Computed values

reaction SiH₃N(CH₃)₂(g) + SiH₂Cl₂(g) → SiH₃SiHCl₂(g) + HN(CH₃)₂(g) by transition-state theory with Eckart tunneling on PW6B95-D3(BJ)//ωB97X-D3(BJ) (remark: not checked against measurements) => log₁₀ of the rate coefficient in cm³ molecule⁻¹ s⁻¹ at 100 °C in the high-pressure limit -33.8, log₁₀ of the rate coefficient in cm³ molecule⁻¹ s⁻¹ at 200 °C in the high-pressure limit -29.8, log₁₀ of the rate coefficient in cm³ molecule⁻¹ s⁻¹ at 300 °C in the high-pressure limit -27.2, log₁₀ of the rate coefficient in cm³ molecule⁻¹ s⁻¹ at 400 °C in the high-pressure limit -25.4
gas-phase conversion of GeCl₄ to GeCl₃OCHO via protonolysis by HCOOH with release of HCl by transition-state theory with Eckart tunneling on PBE0-D3(BJ)//ωB97X-D3(BJ) (remark: the same calculation in ωB97M-V missed its lab check on rates) => log₁₀ of the rate coefficient in cm³ molecule⁻¹ s⁻¹ at 100 °C in the high-pressure limit -24.0, log₁₀ of the rate coefficient in cm³ molecule⁻¹ s⁻¹ at 200 °C in the high-pressure limit -21.9, log₁₀ of the rate coefficient in cm³ molecule⁻¹ s⁻¹ at 300 °C in the high-pressure limit -20.6, log₁₀ of the rate coefficient in cm³ molecule⁻¹ s⁻¹ at 400 °C in the high-pressure limit -19.6